First-principles data

Within DFT (PBEsol), tetragonal (P42/nmc) ZrO$_2$:Sr with Sr at a cation-site fraction of 3.12% and compensating V_O at an O-site fraction of 1.56% (0 GPa, Zr$_{31}$SrO$_{63}$ quasirandom supercell, single configuration) (remark: the same calculation in r2SCAN+rVV10 missed its lab check; functionals disagree widely) is found to have an average clamped static dielectric constant of 56.5, a smallest principal component of the clamped static dielectric tensor of 22.7, an intermediate principal static κ at fixed strain of 70.8 and a greatest principal value of the static relative permittivity tensor at zero strain change of 76.1. Within r2SCAN+rVV10, ZrCl$_4$ on clean TiN(100) (non-dissociative adsorption, θ = 0.86 nm⁻²) is found to have a surface deformation energy of 0.83 eV, a distortion energy of the adsorbate, E$_{dist}$,ads of 2.55 eV, an interaction energy (E$_{int}$) of the distorted fragments, adsorbate and surface of -7.25 eV, a ΔE$_c$,nl on adsorption (nonlocal dispersion term) of -0.71 eV, an adsorption-induced change in zero-point energy of 0.04 eV and an ω$_{max}$ of the adsorbate (harmonic) of 329 1/cm. Within PBE0-D3(BJ)/SMD//B3LYP-D4, the reaction of HF with the arsenic-doped oxide model cluster SiF$_3$-OAs(OH)$_2$ in water that breaks the Si–O bond (microsolvated by 3 extra waters, 1 mol/L etchant, associative route) (remark: this method missed its lab check; the change with temperature is unreliable) is found to have a log₁₀(k$_{TST}$/s⁻¹) per bond (80 °C, [etchant] = 1 M) of 5.0. CF4 adsorbed on fluorinated α-Al2O3(0001), with 15.3 bridging F per nm² (coverage 0.73 per nm², intact) was studied in r2SCAN+rVV10 (remark: not checked against measurements), where its ΔE$_{ads}$ (negative means binding) equals -0.21 eV. Within RPBE on r2SCAN geometries, Mo vacancy migration in Mo in Im$\bar{3}$m (matrix self-diffusion) is found to have an activation energy of diffusion with equilibrium vacancies of 3.98 eV. Within DFT (r2SCAN), an O atom (bonded to 4 In; 2.80 Å from the defect) at an O vacancy holding two H (charge +2; as one H on metal and a hydroxyl; the missing O was bonded to 1 In and 2 Ga; nearest metals Ga at 1.8 Å, Ga at 1.9 Å, In at 2.4 Å, Ga at 3.4 Å and In at 3.8 Å) in amorphous indium-gallium oxide (1:1 In:Ga) (remark: such values missed their lab check; a learned potential made the glass) is found to have a C_Q (e²qQ/h) of ¹⁷O of 2.06 MHz and a quadrupolar asymmetry of 0.72. the gas-phase dissociative electron attachment e⁻ + WSCl2 → WSCl + Cl⁻ was studied in CCSD(T)//ωB97X-D3(BJ) (remark: not checked against measurements; a ground state's spin is unsure), where its thermochemical onset at 0 K equals 0.94 eV. An O atom (bonded to 4 In; 3.25 Å from the defect) at interstitial H (charge -1; as a hydroxyl; nearest metals Ga at 2.3 Å, In at 2.7 Å, Ga at 2.9 Å, In at 2.9 Å and Ga at 2.9 Å) in amorphous In-Ga-Zn oxide (In:Ga:Zn = 2:2:1) was studied in HSE06 on r2SCAN geometries (remark: such values missed their lab check; a learned potential made the glass; metals trap two of the electrons, and in HSE06 such forms are almost never as stable as charge +1), where its C_Q (e²qQ/h) of ¹⁷O equals 3.60 MHz. An O atom (neighbours Ga at 1.82 Å (which has 4 O), In at 2.19 Å (6 O), In at 2.21 Å (6 O); 2.72 Å from the defect) at an O vacancy holding one H (charge +1; as H on metal; the missing O was bonded to 2 In and 1 Zn; nearest metals In at 2.1 Å, In at 2.1 Å, Zn at 2.2 Å, In at 3.2 Å and Zn at 3.2 Å) in In-Ga-Zn oxide (amorphous, 5:1:3 metal atomic ratio) was studied in LAK on r2SCAN geometries (remark: such values missed their lab check; a learned potential made the glass), where its C_Q (e²qQ/h) of ¹⁷O equals 3.50 MHz and its quadrupolar asymmetry equals 0.57. Within r2SCAN-D4//PBE0-D3(BJ), the gas-phase reaction SiF3(OiPr) → SiF2(OiPr) + F is found to have a bond strength as the dissociation enthalpy at T = 298 K of 665.9 kJ mol⁻¹. Within r2SCAN+rVV10, CH$_3$F adsorbed at the hydroxylated (001) surface of anatase TiO$_2$, with a terminal OH density of 4.7 nm⁻² (non-dissociative adsorption, θ = 0.78 nm⁻²) (remark: the real surface's reconstruction is left out) is found to have a surface deformation energy of 0.02 eV, a distortion energy of the adsorbate, E$_{dist}$,ads of 0.01 eV, an interaction energy (E$_{int}$) of the distorted fragments, adsorbate and surface of -0.44 eV, a ΔE$_c$,nl on adsorption (nonlocal dispersion term) of -0.10 eV, an adsorption-induced change in zero-point energy of 0.03 eV and an ω$_{max}$ of the adsorbate (harmonic) of 3157 1/cm. the reaction AlH(CH3)* → Al(CH3)* + H* on Al/Ni-terminated NiAl(110) was studied in harmonic transition-state theory on rev-vdW-DF2 (remark: this method missed its lab check on barriers), where its log10(k$_f$/s⁻¹) at 200 °C equals 12.6, its log10(k$_f$/s⁻¹) at 300 °C equals 12.7, its log10(k$_f$/s⁻¹) at 400 °C equals 12.8 and its log10(k$_{rev}$/s⁻¹) at 300 °C, per site at unit coverages equals 11.5. Within rev-vdW-DF2, an ordered monolayer of the carboxylic acid C9H18O2 (R-COOH → RCOO* + ½ H2, R = octyl) on bare Cu(100) (3.94 molecules per nm², 1 per cell) (remark: this kind of calculation missed its lab check; such tilts were far too large) is found to have a tilt angle of the tails relative to the surface normal of 49 °. Within DFT (r2SCAN), a regular In-O bond near the interface of amorphous HfO2 on amorphous In2O3 (0.5 Å into the amorphous In2O3 from interface 1, total charge 0, reaction: among the atoms of In-O + H2, a step that breaks In-O, In-O, In-O, In-O, In-O, In-O and H-H and forms In-O, In-O, In-O, In-H, In-H, In-O, In-O, In-O and O-H) (remark: one path at one site in one model; not checked against measurements) is found to have a reaction energy of -0.67 eV. Within DFT (r2SCAN), a free-standing 3.06 nm thick (001) film of NiSi in Pnma (44 atomic layers, both faces Si-terminated and cut 0.59 Å above the next Ni layer, 300 K, current along [010], by projection on atomic spheres) (remark: a slightly lower magnetic state may exist) is found to have a ballistic conductance projected onto layer 1 from the top (Si), normalised to the total of 1.9 %, a ballistic conductance projected onto layer 2 from the top (Ni), normalised to the total of 4.8 %, a ballistic conductance projected onto layer 3 from the top (Ni), normalised to the total of 3.9 %, a ballistic conductance projected onto layer 4 from the top (Si), normalised to the total of 0.9 %, a ballistic conductance projected onto layer 5 from the top (Si), normalised to the total of 0.9 % and a ballistic conductance projected onto layer 6 from the top (Ni), normalised to the total of 3.5 %. A N substitutional on O paired with a Cu interstitial (N$_{\mathrm{O}}$–Cu$_{\mathrm{i}}$) in alpha-quartz SiO$_2$ in P3$_2$21 (charge 0, atom: Cu with 1 N at 1.84 Å and 1 O at 1.91 Å, part of the defect) was studied in DFT (r2SCAN), where its ground-state Bader charge of Cu equals 0.60 e. C2H4 adsorbed on Si/Ti-terminated Ti5Si3(0001) was studied in detailed balance with unit sticking on RPBE//rev-vdW-DF2 (remark: the same calculation in rev-vdW-DF2 missed its lab check on binding energies; its magnetic state may differ from rev-vdW-DF2's; the program warned about an electronic state), where its common logarithm of the desorption rate coefficient k$_{des}$ in s⁻¹ at 200 °C equals 5.8, its common logarithm of the desorption rate coefficient k$_{des}$ in s⁻¹ at 300 °C equals 7.7 and its common logarithm of the desorption rate coefficient k$_{des}$ in s⁻¹ at 400 °C equals 9.1. Within LAK on r2SCAN geometries, an O atom (neighbours Ga at 1.83 Å (which has 3 O), Ga at 2.10 Å (6 O), In at 2.17 Å (4 O), In at 2.36 Å (6 O); 3.2 Å from the defect) at an O vacancy (charge +1; the missing O was bonded to 1 In, 2 Ga and 1 Zn; nearest metals In at 2.0 Å, Ga at 2.0 Å, Zn at 2.5 Å, Ga at 2.5 Å and Ga at 3.5 Å) in amorphous In-Ga-Zn oxide (In:Ga:Zn = 3:2:1) (remark: a learned potential made the glass; this form is never the stable one in HSE06) is found to have an atomic s spin population ρ$_s$ in the PAW sphere of 0.004 electrons and a p-projected spin density integrated over the atomic PAW sphere of 0.066 electrons. an isolated pair of neutral Ne and Na atoms (lowest electronic state found, spin-unrestricted) was studied in scalar-relativistic r2SCAN, where its spin-squared expectation value ⟨S²⟩ at 0.1 Å equals 3.75, its spin-squared expectation value ⟨S²⟩ at 0.125 Å equals 0.76, its spin-squared expectation value ⟨S²⟩ at 0.15 Å equals 0.75, its spin-squared expectation value ⟨S²⟩ at 0.2 Å equals 0.75, its spin-squared expectation value ⟨S²⟩ at 0.25 Å equals 3.78 and its spin-squared expectation value ⟨S²⟩ at 0.3 Å equals 3.75. Within r2SCAN+rVV10//rev-vdW-DF2, the process Al(Me-amd)(CH$_3$)$_2$_ad → Al(Me-amd)(CH$_3$)_ad + CH$_3$_ad on the Al/Rh-terminated RhAl(110) slab (Me-amd: N,N'-dimethylacetamidinate) (remark: this method puts whole depositions too far uphill) is found to have a surface reaction energy ΔE, each adsorbate in its own cell of -0.37 eV. Within rev-vdW-DF2, adsorbed SiH on the (111) surface of rhodium (lateral cell area: 1.01 nm²) is found to have a surface work function at 7.9 adsorbates/nm² of 4.28 eV, an adsorbate Bader charge, averaged over the adlayer, at 7.9 adsorbates/nm² of 0.84 e, a surface work function at 9.9 adsorbates/nm² of 4.11 eV, an adsorbate Bader charge, averaged over the adlayer, at 9.9 adsorbates/nm² of 0.81 e, a surface work function at 12.9 adsorbates/nm² of 4.29 eV and an adsorbate Bader charge, averaged over the adlayer, at 12.9 adsorbates/nm² of 0.62 e. tetragonal (P42/nmc) ZrO$_2$:Ca with Ca at a cation-site fraction of 3.12% and compensating V_O at an O-site fraction of 1.56% (in-plane lattice fixed to the polar phase's (001) plane at -3% biaxial strain, most stable orientation of this phase, one Zr$_{31}$CaO$_{63}$ special quasirandom structure) was studied in HSE06 on r2SCAN+rVV10 geometries (remark: not checked against measurements), where its highest occupied level relative to that of the polar Pca2_1 film, aligned at the anions equals 0.01 eV and its conduction band minimum relative to that of the polar Pca21 film (aligned at the anions) equals 0.34 eV. Within r2SCAN+rVV10, the reaction Hf(MeCp)2Me(OMe) → Hf(MeCp)2(OMe)* + Me* (Hf(MeCp)2Me(OMe) = methoxo(methyl)bis(methylcyclopentadienyl)hafnium) on bare cubic TaN(100), distorted (slab cell with a surface area of 1.54 nm²) (remark: not checked against measurements; a structure isn't fully relaxed; the ideal slab's distortion is peculiar to this cell) is found to have a reaction energy from the separated reactants to the adsorbed products of -2.75 eV. CoSi(201) surface in P2$_1$3 (outer planes as cut: Co/Co/Co/Co at depths of 0.0/0.2/0.6/0.7 Å) was studied in optB88-vdW//rev-vdW-DF2 (remark: not checked against measurements), where its surface energy (at mid-range chemical potentials) equals 3.01 J/m².